CaZr₄Zn₅ intermetallic (space group P4/mmm), (101) slab, slab thickness = 13.2 Å by r²SCAN -> mean distance to the closest neighbouring atom 2.845 Å, slab thickness between the outermost nuclei 12.57 Å, minimum distance between any two atoms 2.737 Å
Ga₂AlBAs₄ (010) surface (space group Cm), slab thickness = 7.7 Å by HSE06 -> mean distance to the closest neighbouring atom 2.249 Å, slab thickness between the outermost nuclei 6.703 Å, minimum distance between any two atoms 2.045 Å
Sn6SSe5 (space group C2/m), (010) surface, 12.6 Å film by r²SCAN -> mean distance to the closest neighbouring atom 2.737 Å, slab thickness between the outermost nuclei 11.19 Å, minimum distance between any two atoms 2.639 Å
Sn₂TeSe₆ (space group C2/m), two-dimensional structure, N = 2 layers by HSE06+D3 -> mean distance to the closest neighbouring atom 2.708 Å, vertical distance between the top and bottom atoms 9.693 Å, average interlayer distance d 6.439 Å